Crystal  System  Method  Remark  Zinc segregation energy relative to the mid-slab position, negative values favorable [eV per Zn]
freestanding (110)-oriented rutile TiO2 (P42/mnm) film 6 cation layers thick  2×1 cell, bare, doped with 1 Zn for Ti and 1 O vacancy per 38 Å² cell, dopants in the second cation layer  PBEsol on r2SCAN+rVV10 geometries  the same calculation in r2SCAN+rVV10 missed its lab check  0.252